Crystal	Symmetry	Case	Functional	Result
Fe2Al	C2/m	-	r2SCAN meta-GGA	E$_{form}$ -0.18 eV atom⁻¹
Gd4PbSb2	I-42d	-	r2SCAN+rVV10	net magnetization 4.29 μB per atom
Sc6FeTe2	P-62m	-	r2SCAN meta-GGA	rigidity modulus 42 GPa; E-modulus 106 GPa
ordered HgSe$_{0.75}$S$_{0.25}$	Pmn2$_{1}$, #31	-	r2SCAN+rVV10	E$_{form}$ -0.22 eV atom⁻¹
ordered InTe$_{0.5}$S$_{2.5}$	P1, #1	Li interstitial (Li$_{i}$)	the study of a defect (r2SCAN+rVV10, against HSE06's band edges)	defect formation energy at mid-gap under the most favorable growth conditions 0.26 eV; ΔE$_{f}$ of the interstitial (E$_{F}$ at mid-gap, μ of the pure element) -2.55 eV
Ti$_{3}$Se$_{3}$S (11$\bar{2}$0)	P6$_{3}$/m, #176	-	r2SCAN meta-GGA	vacuum work function 4.43 eV
NaLa2TaO6	P21/c	(011) surface	r2SCAN meta-GGA	E$_{ads}$ (NH$_{3}$, metal/metalloid ion site) -0.84 eV
In$_{2}$SeS$_{2}$	I4$_{1}$/amd, #141	-	HSE06 hybrid DFT	computed lowest direct bandgap 1.42 eV; computed electronic band gap E$_{g}$ with SOC included 1.28 eV
Fe2TiO5	C2/c	(11-2) surface	r2SCAN meta-GGA	surface energy per unit area 0.99 J m⁻²
HoTeI	Pmmn, #59	-	r2SCAN+rVV10	D$_{calc}$ 6.17 g/cc; decomposition energy ΔE$_{d}$ (compound minus competing phases) 5 meV per atom
La$_{3}$Bi$_{2}$S	P$\bar{3}$m1, #164	-	r2SCAN meta-GGA	net magnetization 0.00 μB per atom
Sc$_{3}$NiSi$_{3}$	Pnma, #62	-	r2SCAN meta-GGA	computed band gap 0.00 eV
Mg$_{2}$CdSe$_{3}$	Cc, #9	N interstitial (N$_{i}$)	the study of a defect in DD-RSH-CAM (with r2SCAN+rVV10's lattice and size correction)	depth of the defect donor level below the conduction band edge (DD-RSH-CAM functional) 2.14 eV; DD-RSH-CAM acceptor transition level of the defect relative to the valence band maximum 2.97 eV; distance of the deepest charge transition level from the closer band edge, calculated with DD-RSH-CAM 1.52 eV
YFe3Al2	Cmmm	-	r2SCAN meta-GGA	B$_{0}$ 106 GPa
BeZnGe$_{2}$As$_{4}$	I$\bar{4}$, #82	-	r2SCAN meta-GGA	computed band gap 0.91 eV
Cu$_{2}$SnSe$_{2}$S	Cc, #9	-	the study of doping limits (r2SCAN, against HSE06's band edges)	lowest Fermi level attainable by p-type doping, referenced to the VBM -0.41 eV; n-type Fermi-level limit below E$_{C}$ -0.35 eV; doping limit (lesser of n-type and p-type) -0.41 eV
Pd$_{2}$Tl (210)	Pnma, #62	-	r2SCAN meta-GGA	r2SCAN-calculated energy of nondissociative adsorption of H$_{2}$O -0.35 eV
CeIr3Si2	Imma	-	r2SCAN meta-GGA	D$_{calc}$ 13.06 g/cc; decomposition energy ΔE$_{d}$ (compound minus competing phases) 27 meV per atom; cohesive energy E$_{c}$ 6.80 eV atom⁻¹; DOS at the Fermi level 0.53 per eV per atom
Hf$_{3}$Cu$_{2}$Ge$_{3}$	Cmcm, #63	-	r2SCAN meta-GGA	B$_{0}$ 150 GPa
CdBeTe$_{2}$	Pna2$_{1}$, #33	-	NEVPT2	Co²⁺ ⁴A_2 → ⁴T_1(F) transition energy 0.646 eV; d–d excitation energy to the ⁴T_1(P) state of Co(II) 2.25 eV
LaGe$_{3}$	Cmcm, #63	-	r2SCAN+rVV10	B$_{0}$ 74 GPa
Cu$_{2}$Al$_{2}$TeSe$_{3}$	C2, #5	-	r2SCAN meta-GGA	B$_{0}$ 67 GPa
Ni4Ir	I4/m	-	r2SCAN meta-GGA	D$_{calc}$ 12.43 g/cc; decomposition energy ΔE$_{d}$ (compound minus competing phases) 13 meV per atom; cohesive energy E$_{c}$ 5.14 eV atom⁻¹; DOS at the Fermi level 1.25 per eV per atom
H-type La$_{2}$Si$_{2}$O$_{7}$	P$\bar{1}$, #2	-	HSE06 hybrid DFT	computed lowest direct bandgap 6.86 eV